{"compound": "titanium–barium neutral-atom pair in isolation", "system": "ΔE = E_pair − ΣE_atom, lowest electronic state identified", "method": "scalar-relativistic LDA", "remark": "not checked against measurements", "interaction energy ΔE_int at 2.2 Å [eV]": -0.843, "interaction energy ΔE_int at 2.4 Å [eV]": -1.532, "interaction energy ΔE_int at 2.6 Å [eV]": -1.779}
{"compound": "elementary step SiH2Cl2* + * → SiH2Cl* + Cl* on W(110)", "method": "optB88-vdW//rev-vdW-DF2", "remark": "not checked against measurements", "reaction energy with each species adsorbed separately [eV]": -0.77}
{"compound": "amorphous SiOCN with 11 at.% H (Si40O40N18C10H14 model)", "system": "one Kr atom", "method": "r2SCAN+rVV10", "remark": "not checked against measurements; the glass is a bond-switching model", "energy of solution at the energetically preferred site (w.r.t. the free gas, negative means bound, median of 5 model cells) [eV]": -0.33, "zero-point-corrected solution energy at the lowest-energy site (gas-phase reference, negative when bound, median over 5 cells) [eV]": -0.32}
{"compound": "hydroxylated m-ZrO2(-111) with 4.5 bridging OH/nm²", "system": "reaction Ru(tmm)(CO)3 → Ru(tmm)(CO)2* + CO (Ru(tmm)(CO)3 = tricarbonyl(trimethylenemethane)ruthenium) at a full inhibitor layer of aniline (bound by aniline + OH* → C6H6N* + H2O; 2.3 per nm²), less one molecule per cell,, in-plane cell area 1.33 nm²", "method": "r2SCAN+rVV10", "remark": "an unconfirmed saddle", "interatomic distance between the reacting ruthenium and oxygen atoms at the transition state [Å]": 2.80, "interatomic distance between the reacting ruthenium and carbon atoms at the transition state [Å]": 2.76}